HSE12 run on BaGeSr (F-43m) finished: atomic volume = 41 Å³ per atom